Simulation summary

TiNbNi₂Zn₂ intermetallic, (101̄0) thin film, about 15 Å thick, with Co for the outermost Ni | GGA-PBEsol | magnetization M: 0.02 Bohr magnetons per atom